CoSi [P2$_1$3, cubic], freestanding 1.1 nm (100) film, 20 atomic layers, both faces Co/Si-terminated and cut 0.87 Å above the next Co/Si layer, with 5.2 N atoms/nm² adsorbed in an ordered layer on the top face by r2SCAN (remark: magnetic here, unlike the bulk, perhaps spuriously; the adsorbed layer is unstable against desorbing as molecules) -> N height above the topmost atom of the film 0.91 Å, shortest N(ads)–Si interatomic distance 1.74 Å, shortest N(ads)–Co interatomic distance 1.91 Å